1. ZnSe:Ga (F-43m, [Ga] = 1.4×10²¹ cm⁻³, 6.25% of the Zn sublattice), neutral dopants arranged periodically, fixed undoped r2SCAN cell, without spin-orbit interaction: HSE06 on r2SCAN geometries (remark: not checked against measurements; its carriers are neither clearly free nor bound) mean energy of the minority-spin Ga s level in the conduction band (above the valence band edge) 3.20 eV, bottom of the minority-spin Ga s level in the conduction band (above the valence band edge) 3.05 eV, top of the minority-spin Ga s level in the conduction band (above the valence band edge) 3.26 eV, filling of the minority-spin Ga s level in the conduction band 0.0 %, share on Ga of the minority-spin Ga s level in the conduction band 34 %